{"compound": "free-standing (101) slab of tetragonal (P42/nmc) HfO2 with 3 cation layers", "system": "indexed on a 3.6 × 3.6 × 5.2 Å cell, in-plane lattice relaxed, with areas as cut, bare", "method": "one-shot HSE06 on r2SCAN+rVV10 orbitals and geometries", "remark": "not checked against measurements; the film left that phase as it relaxed, and what it became depends on the search; the k-mesh can miss a band edge", "ionisation energy (mean of both faces) [eV]": 8.37, "electron affinity (mean of both faces) [eV]": 2.35, "computed band gap (counting any surface states) [eV]": 6.02}
{"compound": "polar o-phase (Pca21) ZrO2 (111) film with 5 layers of metal ions and vacuum on both sides", "system": "polar axis c, with 4 × (O replaced by NH) on each face per 46 Å² cell", "method": "one-shot HSE06 on r2SCAN+rVV10 orbitals and geometries", "remark": "not checked against measurements; sensitive to the arrangement of H; the k-mesh can miss a band edge", "ionisation energy (polarization's positive face) [eV]": 4.65, "ionisation energy (polarization's negative face) [eV]": 5.92, "electron affinity (polarization's positive face) [eV]": 0.80, "electron affinity (polarization's negative face) [eV]": 2.08, "computed band gap (counting any surface states) [eV]": 3.85}
{"compound": "polar o-phase (Pca21) Hf0.5Zr0.5O2 (111) film with 2 layers of metal ions and vacuum on both sides", "system": "polar axis c, Hf and Zr in alternate planes, with 4 H2O taken up on each face per 45 Å² cell", "method": "r2SCAN+rVV10", "remark": "not checked against measurements; some molecules are loosely bound and turn easily; sensitive to the arrangement of H; the k-mesh can miss a band edge", "ionisation energy (polarization's positive face) [eV]": 5.73, "ionisation energy (polarization's negative face) [eV]": 6.03, "electron affinity (polarization's positive face) [eV]": 1.13, "electron affinity (polarization's negative face) [eV]": 1.44, "computed band gap (counting any surface states) [eV]": 4.60}